Calculated properties

formula; case; functional; result
CH3CCH2 adsorbed on the Al-terminated θ-CuAl2(001) surface; -; rev-vdW-DF2; "minimum bond length from adsorbed-species carbon to surface aluminum 2.01 Å; longest C–H bond in the adsorbed species 1.11 Å; maximum C-C bond length within the adsorbate 1.54 Å"
C2H2 on the Al-precovered (12.8 atoms nm⁻²), Al/Ni-terminated NiAl(110) surface; 0.94 nm² cell; rev-vdW-DF2; "minimum bond length from adsorbed-species carbon to surface aluminum 1.99 Å; C–H bond length in the adsorbate 1.10 Å; C–C bond distance in the adsorbate 1.46 Å"
C2 adsorbed on Al-terminated γ-TiAl(110); -; rev-vdW-DF2; "minimum bond length from adsorbed-species carbon to surface aluminum 1.90 Å; minimum bond length from adsorbed-species carbon to surface titanium 2.34 Å; C–C bond distance in the adsorbate 1.28 Å"
CNH2* on Al-terminated RuAl(100); -; rev-vdW-DF2; "minimum bond length from adsorbed-species carbon to surface aluminum 1.96 Å; minimum bond length from adsorbed-species carbon to surface ruthenium 2.42 Å; minimum bond length from adsorbed-species nitrogen to surface aluminum 2.04 Å; C–N bond length in the adsorbate 1.52 Å; longest N–H bond in the adsorbed species 1.03 Å"
CH3CH2CH* on Al-terminated Al3Ti(110); -; rev-vdW-DF2; "minimum bond length from adsorbed-species carbon to surface aluminum 1.99 Å; minimum bond length from adsorbed-species carbon to surface titanium 2.60 Å; minimum bond length from adsorbed-species hydrogen to surface titanium 2.03 Å; longest C–H bond in the adsorbed species 1.14 Å; maximum C-C bond length within the adsorbate 1.54 Å"
Al(C2H5)3Cl* on Al-terminated Al3Ta(110); -; rev-vdW-DF2; "minimum bond length from adsorbed-species carbon to surface aluminum 2.54 Å; minimum bond length from adsorbed-species chlorine to surface aluminum 2.36 Å; longest Al–C bond in the adsorbed species 2.03 Å; maximum C-C bond length within the adsorbate 1.54 Å; Al–Cl bond length in the adsorbate 2.40 Å"
cyclic surface species cyclo[CCHCHCHCH] on the mixed aluminum/rhodium-terminated RhAl(110) face; -; rev-vdW-DF2; "minimum bond length from adsorbed-species carbon to surface aluminum 1.98 Å; minimum bond length from adsorbed-species carbon to surface rhodium 2.23 Å; maximum C-C bond length within the adsorbate 1.46 Å; C–H bond length in the adsorbate 1.09 Å"
CHNH adsorbate on the Al/Sc-terminated Al3Sc(111) facet; -; rev-vdW-DF2; "minimum bond length from adsorbed-species carbon to surface aluminum 1.98 Å; minimum bond length from adsorbed-species carbon to surface scandium 2.39 Å; minimum bond length from adsorbed-species nitrogen to surface aluminum 1.94 Å; minimum bond length from adsorbed-species nitrogen to surface scandium 2.32 Å; C–H bond length in the adsorbate 1.10 Å; C–N bond length in the adsorbate 1.38 Å"